crystal & symmetry & theory & lowest ω_opt(Γ) (< 0 if imaginary) [cm-1] \\
\hline
Co4NiCu & P-6 & r²SCAN & 137.6 \\
monoclinic ZnMg4Se2Te3 & No. 12 & PET-OMat-S (machine-learned potential) & -75.41 \\
orthorhombic Ni2In3Bi & No. 42 & PET-OMat-S (machine-learned potential) & 77.24 \\
cubic Hf3Pt & No. 223 & SevenNet-l3i5 (machine-learned potential) & 68.97 \\